Calculated properties

compound  symmetry  system  theory  remark  result
Sb4S3SeTe2  R3m  +3.6% shear strain between [11-20] and [1-100]  rVV10  -  energy relative to the unstrained cell 2.865 meV/atom; shear stress 0.892 GPa
InGa$_2$AlSb$_4$  #82  +1% uniaxial strain parallel to [110]  r²SCAN+SOC  -  energy relative to the unstrained cell 0.741 meV/atom; uniaxial stress, positive in tension 0.776 GPa
Si$_4$GeSn$_3$  #3  +1.2% uniaxial strain parallel to [001]  PET-MAD-S 1.6 (machine-learned potential)  -  energy relative to the unstrained cell 0.769 meV/atom; uniaxial stress, positive in tension 0.812 GPa
pyrophyllite dehydroxylate (Al$_2$Si$_4$O$_{11}$)  -  (001) biaxial strain, ε = +1.5%  rVV10  -  energy relative to the unstrained cell 5.195 meV/atom; mean in-plane stress, positive in tension 4.309 GPa
CsTlO2  R-3m  -2.25% biaxial strain in the (0001) plane, other dimensions held  SevenNet-0 (machine-learned potential)  -  energy relative to the unstrained cell 9.595 meV/atom; mean in-plane stress, positive in tension -3.784 GPa
B19 MoIr  Pmma  -3% uniaxial strain along [001]  HSE06  doubtful  energy relative to the unstrained cell 23.54 meV/atom
CaWO4  I41/a  -3% uniaxial strain along [001]  PBEsol  -  energy relative to the unstrained cell 4.201 meV/atom; uniaxial stress, positive in tension -3.587 GPa
α-ZnP2  P43212  +2% biaxial strain in the (001) plane  PET-OMat-S (machine-learned potential)  -  energy relative to the unstrained cell 6.439 meV/atom; mean in-plane stress, positive in tension 2.499 GPa
SrAl$_2$C$_2$  #164  (0001) biaxial strain, ε = +2.4%  LDA  -  energy relative to the unstrained cell 14.44 meV/atom; mean in-plane stress, positive in tension 6.794 GPa
3C-SiC  -  +1% (111) biaxial strain, out-of-plane dimension fixed  WC  -  energy relative to the unstrained cell 3.711 meV/atom; mean in-plane stress, positive in tension 5.797 GPa
YLu$_3$Zr$_2$P$_6$  #38  (010) biaxial strain, ε = -0.75%  PET-OMAD-S (machine-learned potential)  -  energy relative to the unstrained cell 1.859 meV/atom; mean in-plane stress, positive in tension -2.047 GPa
SbAsN$_6$  #146  +0.5% uniaxial strain parallel to [11-20]  PBEsol  -  energy relative to the unstrained cell 0.071 meV/atom; uniaxial stress, positive in tension 0.388 GPa
Ge$_3$Si  #156  (0001) biaxial strain, ε = -1%  r²SCAN  -  energy relative to the unstrained cell 3.065 meV/atom; mean in-plane stress, positive in tension -2.129 GPa
TiNH  #216  [001]–[110] shear strain: +4.5%  r²SCAN  -  energy relative to the unstrained cell 0.782 meV/atom; shear stress 1.659 GPa
AgHg$_2$InSe$_4$  #121  (001) biaxial strain, ε = -1%  r²SCAN  -  energy relative to the unstrained cell 0.694 meV/atom; mean in-plane stress, positive in tension -0.376 GPa
sinoite (Si$_2$N$_2$O)  -  (001) biaxial strain, ε = +3%  mBEEF  -  energy relative to the unstrained cell 25.96 meV/atom; mean in-plane stress, positive in tension 12.11 GPa
Sn$_2$GeSi$_2$  #166  (0001) biaxial strain, ε = -1.6%  PET-MAD-S 1.6 (machine-learned potential)  -  energy relative to the unstrained cell 5.207 meV/atom; mean in-plane stress, positive in tension -1.994 GPa
Rb$_2$Ga$_2$SiGe  #187  (0001) biaxial strain, ε = +1%  r²SCAN  -  energy relative to the unstrained cell 2.302 meV/atom; mean in-plane stress, positive in tension 1.218 GPa
Ge$_3$Si$_7$  #160  (0001) biaxial strain, ε = +1.5%  r²SCAN  -  energy relative to the unstrained cell 6.203 meV/atom; mean in-plane stress, positive in tension 3.096 GPa
Rb2K2SeS  Pmn21  +1% biaxial strain in the (010) plane, other dimensions held  r²SCAN  -  energy relative to the unstrained cell 1.004 meV/atom; mean in-plane stress, positive in tension 0.459 GPa
9R-BaRuO$_3$  #166  -1.6% uniaxial strain parallel to [0001]  HSE12s+SOC  -  energy relative to the unstrained cell 2.507 meV/atom; uniaxial stress, positive in tension -3.651 GPa
LiLa$_2$CuO$_2$S$_2$  #115  (100) biaxial strain, ε = -0.8%  r²SCAN+D4  -  energy relative to the unstrained cell 1.151 meV/atom; mean in-plane stress, positive in tension -1.380 GPa
Ba$_4$GeP  #123  [110]–[001] shear strain: +1.8%  MACE-MPA-0 (machine-learned potential)  -  energy relative to the unstrained cell 0.245 meV/atom; shear stress 0.108 GPa
MgLaCu2  Fm-3m  +3.6% biaxial strain in the (111) plane  HSE12s  doubtful  energy relative to the unstrained cell 8.190 meV/atom
CaS$_3$  #41  (001) biaxial strain, ε = -2.25%  PBEsol  -  energy relative to the unstrained cell 4.945 meV/atom; mean in-plane stress, positive in tension -1.643 GPa
LiHfIrGe  #216  [001]–[110] shear strain: +4.5%  BEEF-vdW  -  energy relative to the unstrained cell 9.657 meV/atom; shear stress 4.461 GPa
CsHF  #12  -1.5% uniaxial strain parallel to [100]  PET-OMAD-S (machine-learned potential)  -  energy relative to the unstrained cell 0.630 meV/atom; uniaxial stress, positive in tension -0.619 GPa
AuIrS$_2$  #166  -1% uniaxial strain parallel to [0001]  PET-OMAD-S+D3(BJ) (machine-learned potential)  -  energy relative to the unstrained cell 1.497 meV/atom; uniaxial stress, positive in tension -2.607 GPa
Mn  #166  (0001) biaxial strain, ε = +1%  MEAM (force field)  -  energy relative to the unstrained cell 1.694 meV/atom; mean in-plane stress, positive in tension 2.116 GPa
alpha-V2O5  Pmmn  +1.5% biaxial strain in the (100) plane  PBEsol  -  energy relative to the unstrained cell 1.762 meV/atom; mean in-plane stress, positive in tension 1.422 GPa
Sc$_2$YAl$_2$N$_5$  #160  (0001) biaxial strain, ε = +1.5%  r²SCAN  -  energy relative to the unstrained cell 7.488 meV/atom; mean in-plane stress, positive in tension 7.238 GPa
NbPtAl$_2$  #123  -1.5% uniaxial strain parallel to [001]  SevenNet-l3i5 (machine-learned potential)  -  energy relative to the unstrained cell 0.517 meV/atom; uniaxial stress, positive in tension -0.667 GPa